DFT results

| crystal | symmetry | system | theory | remark | surface energy γ [J/m2] |
|---|---|---|---|---|---|
| Sc2V(11-20) slab | P-6m2, no. 187 | thickness t = 11.7 Å | PBE | doubtful: it includes the strain energy of another functional's geometry | 1.54 |
| Pb4S3SnTe2(010) slab | I4mm, no. 107 | thickness t = 9.3 Å | PET-OMAD-S (machine-learned potential) | - | 0.24 |
| BrI2Na3(11-20) slab | P-6m2, no. 187 | thickness t = 8.6 Å | PBE+D3(BJ) | doubtful: it includes the strain energy of another functional's geometry | 0.35 |
| La2N4O3Si3(100) slab | P-421m, no. 113 | thickness t = 3.9 Å | MACE-MPA-0 (machine-learned potential) | - | 1.51 |
| Co2HfSi2 | I4/mmm | (100) surface, 3.7 Å film | PBE | doubtful: it includes the strain energy of another functional's geometry | 2.35 |
| LiMgPdSn-type AlCoFeV(110) slab | - | thickness t = 8.0 Å | AM05 | doubtful: it includes the strain energy of another functional's geometry | 2.72 |
| AlN (aluminum nitride) | - | (11-20) surface plane, thickness t = 9.3 Å | PBE | - | 2.41 |
| NaAsF6 (sodium hexafluoroarsenate) | Fm-3m, no. 225 | (001) surface plane, thickness t = 4.0 Å | PBEsol+D3 | - | 0.17 |
| C40 tantalum digermanide(0001) slab | - | thickness t = 9.0 Å | rev-vdW-DF2 | doubtful: it includes the strain energy of another functional's geometry | 1.99 |
| Ag2AlCu2(11-20) slab | R3m, no. 160 | thickness t = 5.6 Å | r2SCAN | doubtful: it includes the strain energy of another functional's geometry | 1.15 |
| As3Ga5Sb2(100) slab | C2, no. 5 | thickness t = 9.4 Å | PBE | - | 0.69 |
| hexagonal cesium cadmium bromide(10-10) slab | - | thickness t = 13.2 Å | PBEsol | - | 0.08 |